Simulation summary

monoclinic hafnium oxide, pair made of a Lu substitutional on Hf and a W substitutional on Hf, charge -1, spin 1, about C1 symmetry, nucleus: Hf with 7 O at 2.00 to 2.28 Å, 3.39 Å from the atom with the most spin by DD-PBE0 on HSE06 geometries (remark: hardly checked against measurements for such a metal; the isotropic part lacks core polarization) -> isotropic ¹⁷⁷Hf hyperfine coupling a 4.18 MHz, axial ¹⁷⁷Hf hyperfine coupling b (A∥ = a + 2b) 0.40 MHz